Simulation summary

Crystal & Space group & Case & Theory & Remark & Result \\
\hline
CuLaOS & P4/nmm & N$_\text{S}$ & hybrid DFT (HSE06) & - & transition level ε(+/0) measured from the VBM 0.24 eV; transition level ε(+/0) measured down from the CBM 2.66 eV; transition level ε(0/-) measured from the VBM 0.88 eV; transition level ε(0/-) measured down from the CBM 2.02 eV \\
GaMgO$_4$Sc & Imma & H$_\text{i}$ & r²SCAN with HSE06 band edges & - & transition level ε(+/-) measured from the VBM 4.17 eV; transition level ε(+/-) measured down from the CBM 0.61 eV \\
ordered Cd$_{0.2}$Zn$_{0.8}$Se & I$\bar{4}$m2 & Se$_\text{Cd}$ & DD-RSH-CAM & further charges may be stable & transition level ε(2+/+) measured from the VBM 0.35 eV; transition level ε(2+/+) measured down from the CBM 2.35 eV; transition level ε(+/0) measured from the VBM 0.69 eV; transition level ε(+/0) measured down from the CBM 2.02 eV; transition level ε(0/2-) measured from the VBM 2.12 eV; transition level ε(0/2-) measured down from the CBM 0.58 eV \\
BO$_8$PPb$_4$ & P2$_1$/c & Cl$_\text{O}$, site 4e at 0.21 0.72 0.16 & r²SCAN with HSE06 band edges & further charges may be stable & transition level ε(+/-) measured from the VBM 2.83 eV; transition level ε(+/-) measured down from the CBM 1.08 eV \\
BO$_3$PSr$_3$ & P6$_3$/mmc & N$_\text{O}$ & r²SCAN with HSE06 band edges & further charges may be stable & transition level ε(0/-) measured from the VBM 1.07 eV; transition level ε(0/-) measured down from the CBM 1.84 eV \\
rhombohedral Al$_4$C$_3$ & - & N$_\text{C}$, site 6c at 0 0 0.22 & r²SCAN with HSE06 band edges & further charges may be stable & transition level ε(+/0) measured from the VBM 2.14 eV; transition level ε(+/0) measured down from the CBM 0.02 eV \\
AlN & - & O$_\text{N}$–Li$_\text{Al}$ pair & DFT (r2SCAN) & - & transition level ε(+/0) measured from the VBM 0.09 eV; transition level ε(0/-) measured from the VBM 0.78 eV \\
Ge$_2$N$_2$O & Cmc2$_1$ & N$_\text{Ge}$ & hybrid DFT (HSE06) & - & transition level ε(+/0) measured from the VBM 2.28 eV; transition level ε(+/0) measured down from the CBM 2.15 eV; transition level ε(0/-) measured from the VBM 2.70 eV; transition level ε(0/-) measured down from the CBM 1.73 eV; transition level ε(-/2-) measured from the VBM 3.80 eV; transition level ε(-/2-) measured down from the CBM 0.64 eV \\